O_i near the SiO2/Al0.25Ga0.75N interface, both polar faces of Al0.25Ga0.75N (5.1 Å into the Al0.25Ga0.75N from interface 2, the N face, (000-1), of Al0.25Ga0.75N against SiO2, bonded to 2 Al + 2 Ga at charge +2, bonded to 3 Al at charge -2, Fermi level at the VBM of Al0.25Ga0.75N, against O2 molecules) was studied in DFT (r2SCAN) (remark: one site in one model; includes a wider rearrangement of the stack; the defect moves or rebonds away from this site; not checked against measurements), where its ΔH_f (q = +2) equals -1.00 eV and its ΔH_f (q = +1) equals -0.34 eV.
Within r²SCAN+rVV10//rev-vdW-DF2, atomic O adsorbed on Ru(10-15) precovered with 1.8 (Cp) per nm² (1.69 nm² cell) (remark: the same calculation in rev-vdW-DF2 missed its lab check on clean surfaces) is found to have a formation energy w.r.t. H2O(g) + H2(g) of -0.95 eV.
S_O near the a-SiO2/monolayer MoS2 interface (3.2 Å into the amorphous SiO2 from interface 2, at a site bonded to 2 Si, Fermi level at the VBM of monolayer MoS2, against orthorhombic S8 and O2 molecules) was studied in HISS (remark: one site in one model; not checked against measurements), where its ΔH_f (q = 0) equals 3.61 eV.
Within r²SCAN+rVV10//rev-vdW-DF2, CHCCHCHCC adsorbed on Al-terminated D023-ZrAl3(110) (remark: the same calculation in rev-vdW-DF2 missed its lab check) is found to have a formation energy w.r.t. CH4(g) + H2(g) of 8.78 eV.
hydrogen-occupied oxygen vacancy (one H) in a-In-Hf-Zn-O, metal atomic ratio In:Hf:Zn = 3:1:2 (averaged over sites, E_F = CBM, ½O2 and ½H2 references) was studied in HSE06 (relaxed in HSE06) (remark: a learned potential made the glass; not checked against measurements), where its charged-state formation energy (q = +1) equals 3.53 eV.
IrF adsorbed on Ir(111) with an B precoverage of 23.3 nm⁻² (simulation cell of 1.03 nm² in the surface plane) was studied in rev-vdW-DF2 (remark: this method missed its lab check on clean surfaces; the surface itself rearranges; the search may have missed a lower arrangement of the layer), where its ΔE_f (vs. Ir(s), HF(g), H2(g)) equals -0.57 eV and its shift in adsorption energy vs. the clean surface (positive if weaker) equals -1.27 eV.
Within r²SCAN+rVV10//rev-vdW-DF2, the cyclic fragment cyclo[CH2CH2CH2CH2CH2CH] adsorbed at the Si/Ti-terminated (131) facet of C54-TiSi2, with a < b < c (remark: the same calculation in rev-vdW-DF2 missed its lab check) is found to have a formation energy w.r.t. CH4(g) + H2(g) of 3.97 eV.
SiH2 on Si-precovered (8.2 Si/nm²) Ru/Si-terminated CsCl-type RuSi(110) (simulation cell of 0.97 nm² in the surface plane) was studied in rev-vdW-DF2 (remark: this method missed its lab check on clean surfaces), where its formation energy w.r.t. SiH4(g) + H2(g) equals -1.09 eV and its shift in adsorption energy vs. the clean surface (positive if weaker) equals -0.28 eV.
Within HISS, zinc on the hafnium site near the interface of a-HfO2 on a-InGa3Zn2O8 (0.1 Å into the amorphous InGa3Zn2O8 from interface 1, at a site bonded to 6 O, Fermi level at the VBM of amorphous InGa3Zn2O8, against hcp Zn and hcp Hf) (remark: one site in one model; includes a wider rearrangement of the stack; not converged with the cell's size; its depth differs with its charge; a hybrid's energy for a metal is a doubtful reference; not checked against measurements) is found to have a ΔH_f (q = -2) of 13.12 eV.
an N vacancy near the interface of Al2O3 on Al0.25Ga0.75N(0001) (1.5 Å into the Al0.25Ga0.75N from interface 1, the Ga face, (0001), of Al0.25Ga0.75N against Al2O3, at a site bonded to 1 Al + 3 Ga, Fermi level at the VBM of Al0.25Ga0.75N, against N2 molecules) was studied in hybrid DFT (HSE06) (remark: one site in one model; the defect moves or rebonds away from this site; a lower state of another sort isn't counted; not converged with the cell's size; not checked against measurements), where its ΔH_f (q = +3) equals -2.93 eV.
cyclo-C(C)CHCHCHCH adsorbed on Rh(100) was studied in RPBE//rev-vdW-DF2 (remark: the same calculation in rev-vdW-DF2 missed its lab check), where its formation energy w.r.t. CH4(g) + H2(g) equals 7.31 eV.
interstitial H near the interfaces of HfO2 on an interfacial SiO2 layer on Si(001) (2.0 Å into the amorphous HfO2 from interface 3, the second interface of SiO2 with HfO2, bonded to 1 O at charge +1, bonded to 2 Hf at charge -1, Fermi level at the VBM of Si, against H2 molecules) was studied in hybrid DFT (HSE06) (remark: one site in one model; not checked against measurements), where its ΔH_f (q = +1) equals -0.04 eV.
Within hybrid DFT (HSE06), fluorine interstitial defect in amorphous In-Ga-Zn oxide of metal composition In:Ga:Zn = 2:1:3 (site where it relaxes to a fluoride ion in charge state -1, F coordinated to two Zn atoms at 2.06 and 2.06 Å, E_F at the CBM, relative to ½F2) (remark: a learned potential made the glass; not checked against measurements; one site in one model; includes a lasting rearrangement of the glass) is found to have a charged-state formation energy (q = -1) of -3.03 eV.
W_Hf near the a-HfO2/monolayer WSe2 interface (1.8 Å into the amorphous HfO2 from interface 1, at a site bonded to 5 O, Fermi level at the VBM of monolayer WSe2, against bcc W and hcp Hf) was studied in HISS (remark: one site in one model; includes a wider rearrangement of the stack; not converged with the cell's size; a hybrid's energy for a metal is a doubtful reference; not checked against measurements), where its ΔH_f (q = -1) equals 7.89 eV and its ΔH_f (q = -2) equals 9.76 eV.
CH3NH adsorbed on η2-CuAl(001) terminated by Al and Cu (axes b < c < a) was studied in r²SCAN+rVV10//rev-vdW-DF2 (remark: the same calculation in rev-vdW-DF2 missed its lab check), where its formation energy taking CH4(g), NH3(g) and H2(g) as reference states equals -0.18 eV.
cyclo[C(CH2CH3)CH2CH2CH2CH2]* on Al-terminated Ni2Al3(10-11) was studied in optB88-vdW//rev-vdW-DF2 (remark: the same calculation in rev-vdW-DF2 missed its lab check), where its formation energy w.r.t. CH4(g) + H2(g) equals 4.16 eV.
AlHCp adsorbed on Al/Cu-terminated θ-CuAl2(101) was studied in RPBE//rev-vdW-DF2 (remark: the same calculation in rev-vdW-DF2 missed its lab check; some starts fell apart, so it may be short-lived), where its ΔE_f (vs. Al(s), CH4(g), H2(g)) equals 6.19 eV.
Within RPBE//rev-vdW-DF2, HCOO* on CH2CHCHCH2-precovered Mo(110), 1.8 CH2CHCHCH2 nm⁻² (simulation cell of 1.12 nm² in the surface plane) (remark: the same calculation in rev-vdW-DF2 missed its lab check on clean surfaces; the layer has a lower arrangement that the search missed) is found to have a formation energy taking H2O(g), CH4(g) and H2(g) as reference states of 0.94 eV and a shift in adsorption energy vs. the clean surface (positive if weaker) of -0.04 eV.
an O vacancy holding one H in amorphous In-Ga-Sn-Zn oxide (In:Ga:Sn:Zn = 2:1:1:2) (mean over sites, Fermi level at the conduction band minimum, against ½O2 and ½H2) was studied in HISS (remark: a learned potential made the glass; not checked against measurements), where its charged-state formation energy (q = +1) equals 3.58 eV.
Within rev-vdW-DF2, Co(NO) adsorbed on (110)-oriented, Al/Co-terminated CoAl after prior adsorption of 11.0 O atoms per nm² (simulation cell of 0.91 nm² in the surface plane) (remark: this method missed its lab check on clean surfaces) is found to have an E_form using solid Co and NH3, H2O and H2 gases as references of 2.65 eV.
Within HISS, interstitial H near the orthorhombic HfO2(100)/amorphous Al2O3 interface (1.5 Å into the orthorhombic HfO2 from interface 1, bonded to 1 Hf + 1 O at charge +1, bonded to 2 Hf at charge -1, Fermi level at the VBM of orthorhombic HfO2, against H2 molecules) (remark: one site in one model; not checked against measurements) is found to have a ΔH_f (q = +1) of -3.57 eV and a ΔH_f (q = -1) of 5.76 eV.
Ga vacancy point defect near the junction of GaN(0001) and Al0.25Ga0.75N lattice-coherent with it in the plane (3.6 Å from interface 1 on the GaN side, GaN (0001) (Ga face) meets Al0.25Ga0.75N, 4 N bonded site, E_F − E_VBM(GaN) = 0, elemental reference α-Ga) was studied in DFT (r2SCAN) (remark: one site in one model; not checked against measurements), where its ΔH_f (q = 0) equals 7.44 eV, its ΔH_f (q = -1) equals 8.39 eV, its ΔH_f (q = -2) equals 9.73 eV and its ΔH_f (q = -3) equals 11.47 eV.
interstitial O near the interface of amorphous HfO2 on monolayer MoS2 (0.4 Å into the monolayer MoS2 from interface 1, bonded to 3 Hf at charge +1, bonded to 3 Hf at charge -2, Fermi level at the VBM of monolayer MoS2, against O2 molecules) was studied in HSE06+D3(BJ) (remark: one site in one model; the defect moves or rebonds away from this site; its depth differs with its charge; not checked against measurements), where its ΔH_f (q = +1) equals -0.15 eV.
Within DD-PBE0, oxygen interstitial defect in amorphous In-Ga-Zn oxide of metal composition In:Ga:Zn = 5:1:6 (at a site where it rests at charge 0 as a peroxide ion, with O bonded to Ga at 1.88 Å, In at 2.37 Å, and O bonded to Zn at 2.01 Å, Zn at 2.12 Å, In at 2.36 Å, Fermi level at the conduction band minimum, against ½O2) (remark: a learned potential made the glass; not checked against measurements, and a related check on crystals missed; a single hole may be bound too weakly; one site in one model; includes a lasting rearrangement of the glass) is found to have a charged-state formation energy (q = -1) of 0.07 eV.